DFT results

compound & symmetry & system & method & remark & d$_{min}$(Li–P), q = 0 [Å] & Li dopant offset from the lattice site at q = 0 [Å] \\
\hline
GaAl$_{3}$P$_{4}$ & P-43m, cubic & Li atom occupying an Al lattice site (Li$_{\mathrm{Al}}$), ordered phase of the alloy & r2SCAN & this charge state isn't settled & 2.39 & 0.06 \\